{"compound": "bare Cu(111) versus AlN(0001), with NH2 on three in four of the top Al atoms and NH3 on the rest", "system": "initial uptake of bis(cyclopentadienyl)dimethylhafnium with no inhibitor, precursor at 10 Pa", "method": "transition-state theory on optB88-vdW//r2SCAN+rVV10 (no better than guessing on published processes)", "remark": "r2SCAN+rVV10 missed its lab check on sticking probabilities; first steps on ideal surfaces, not a film's selectivity; the limits are for a further step that takes 1 s or no time; this approach missed its lab check on selectivity; uptake on AlN is rough; uptake on Cu(111) may be too high", "lower bound on log10(r_uptake on Cu(111) / r_uptake on AlN) at 150 °C": 11.5, "lower bound on log10(r_uptake on Cu(111) / r_uptake on AlN) at 250 °C": 9.0, "lower bound on log10(r_uptake on Cu(111) / r_uptake on AlN) at 350 °C": 7.5, "upper estimate of log10 of the uptake rate on Cu(111) relative to AlN at 150 °C": 17.2, "upper estimate of log10 of the uptake rate on Cu(111) relative to AlN at 250 °C": 13.8, "upper estimate of log10 of the uptake rate on Cu(111) relative to AlN at 350 °C": 11.5}